Calculated properties

crystal  symmetry  system  theory  remark  equilibrium activation enthalpy of vacancy-assisted diffusion, with its most stable site as the zero of energy [eV]
Zr  P6_3/mmc, no. 194  solute Si atoms  r2SCAN  this method missed its lab check on differences between solutes  3.38
Mo  Im-3m, no. 229  solute Ti atoms  optB86b-vdW on r2SCAN geometries  the same calculation in r2SCAN missed its lab check on differences between solutes  4.23
W  Im-3m, no. 229  solute Ti atoms  RPBE on r2SCAN geometries  the same calculation in r2SCAN missed its lab check on differences between solutes  5.03